Crystal	Symmetry	Case	Method	Remark	Result	experimental value
Gd2Ni3Si	R-3m	-	r2SCAN+rVV10	-	volume 15 Å³ per atom	-
TiGe11N16	Pm	-	r2SCANh	-	net moment 0.0 μB per atom	-
TbFe4Al8	I4/mmm	(100) face	RPBE	-	adsorption energy of O by RPBE -1.66 eV; adsorption energy of N by RPBE -1.31 eV; adsorption energy of N less that of O by RPBE 0.35 eV	-
CaAlBi	P4/nmm	-	r2SCAN+rVV10	-	volume 27 Å³ per atom	-
cubic PbTiO3	Pm-3m	-	r2SCAN	-	density 8.26 g/cm³; cohesive energy 5.72 eV/atom	PbTiO3 (P4mm): density 7.9 g/cm³ (single crystal)
BaVTeO6	P-31c	-	r2SCAN+U	-	calculated band gap 1.5 eV	-
Zr15GeO32	P1	(101) surface	r2SCAN	-	surface energy 1.4 J/m²	-
Y2CoC	Immm	-	r2SCAN	-	surface energy of the lowest termination of the easiest face at the C-rich limit 0.83 J/m²; work function of the lowest termination of the easiest face at the C-rich limit 3.39 eV	-
Ag2GeS3	Cmc21	-	the study of doping limits (r2SCAN+rVV10, against HSE06's band edges)	-	n-type doping limit below the conduction-band bottom 0.33 eV; p-type doping limit above the valence-band top -0.22 eV	-
Ag2MgSiS4	Pc	-	a search for surface states (r2SCAN+rVV10)	may differ on a face or cut of like energy	calculated semilocal surface band gap 2.22 eV	-
Ni3GaGe2	P6/mmm	-	r2SCAN	-	net moment 0.0 μB per atom	-
K2BaSnTe4	I-42m	-	HSE06	-	calculated least direct gap 1.55 eV; calculated band gap with spin-orbit coupling 1.47 eV	-
Rb2CdO2	Pbcn	-	r2SCAN	-	bulk modulus 43 GPa	-
Mg2ScCr3S8	R-3m	-	r2SCAN	-	shear modulus 33 GPa; Young's modulus 87 GPa	-
BaCu2Ga	R-3m	(0001) surface	r2SCAN+rVV10	-	work function 2.1 eV	-
sulvanite Cu3NbSe4	P-43m	-	r2SCAN	-	volume 23 Å³ per atom	-